First-principles data

YAuSb in P3m1 / r²SCAN+rVV10 / mean Bader basin volume (Y): 16.3 Å³ / mean Bader basin volume (Au): 27.7 Å³ / mean Bader basin volume (Sb): 29.1 Å³
CuC5N2H5I in P-1, triclinic / HSE06 / calculated least direct gap: 1.61 eV / calculated band gap with spin-orbit coupling: 1.50 eV / calculated least direct gap with spin-orbit coupling: 1.50 eV